First-principles data

HSE06 on r²SCAN geometries predicts that an O atom (neighbours Zn at 2.05 Å (which has 5 O), In at 2.10 Å (5 O), Zn at 2.14 Å (6 O), In at 2.45 Å (5 O); 2.91 Å from the defect) at an O vacancy (charge +1; the missing O was bonded to 3 In; nearest metals In at 1.8 Å, In at 2.3 Å, In at 2.4 Å, Ga at 2.9 Å and Ga at 3.5 Å) in a-InGaZnO$_{4}$ (cooling rate 3 K/ps) (remark: not checked against measurements; a learned potential made the glass; it may ionize in a larger cell; this form is never the stable one in HSE06) has an isotropic ¹⁷O hyperfine constant a$_{iso}$ of -98.0 MHz, an oxygen-17 principal hyperfine parameter A of smallest magnitude of -82.0 MHz, a ¹⁷O hyperfine principal value (intermediate in magnitude) of -83.0 MHz and a largest-magnitude principal value of the ¹⁷O hyperfine tensor of -129 MHz.